4H-silicon carbide, rhenium dopant on a carbon site, polytype 4H, C k-site, charge state +1, 2 unpaired e⁻, Re relaxed off-site / DFT (r2SCAN) / Re–Si distance for the 3 nearest Si atoms among the neighbors of Re and of its initial site 2.21 Å / Re–Si bond-stretching force constant k (3 closest Si among the neighbours of Re and of its original site) 20.3 eV/Å² / shortest Re–C distance among the neighbors of Re and of its initial site 2.36 Å / k_stretch(Re–C) for the C closest to Re among those adjacent to it or to its initial site 4.2 eV/Å² / interatomic distance from Re to each of its 2nd to 3rd nearest C among the neighbours of Re and of its original site 2.39 Å / k_stretch(Re–C) for the 2nd–3rd nearest C neighbouring Re or its starting site 2.9 eV/Å²